Calculated properties

CuB2O4 (I-42d), double counting: following, bands: r2scan, kelvin: 600 by r2SCAN+DMFT at 600 K, paramagnetic → gap of the paramagnet by DMFT 3.6 eV, paramagnet's largest lasting local moment along one axis by DMFT 0.90 μB, largest instantaneous local moment along one axis by DMFT 0.95 μB; vs expt.: CuB2O4 (I-42d): optical gap = 3.8 eV (onset of charge-transfer absorption; weaker crystal-field absorption at 1.35-2.5 eV)
BaLa2MoO6 (P21), double counting: following, bands: pbesol, kelvin: 600 by PBEsol+DMFT at 600 K, paramagnetic → gap of the paramagnet by DMFT 0.4 eV, paramagnet's largest lasting local moment along one axis by DMFT 1.77 μB, largest instantaneous local moment along one axis by DMFT 2.13 μB